- Hf$_{8}$C$_{4}$N (R$\bar{3}$m), As interstitial: DFT-r2SCAN As binding energy (one added atom) 1.07 eV, volume change on inserting one As atom 22.6 Å^3, change in the cell's net magnetic moment due to a single arsenic interstitial 0.00 Bohr magnetons
- Ti$_{3}$Hf$_{2}$N$_{4}$ (P$\bar{3}$m1), As interstitial: DFT-r2SCAN As binding energy (one added atom) -1.35 eV, volume change on inserting one As atom 19.1 Å^3, change in the cell's net magnetic moment due to a single arsenic interstitial 0.00 Bohr magnetons
- NbV2C2 (R-3m), interstitial As: DFT-r2SCAN As binding energy (one added atom) -2.73 eV, volume change on inserting one As atom 17.0 Å^3, change in the cell's net magnetic moment due to a single arsenic interstitial 0.00 Bohr magnetons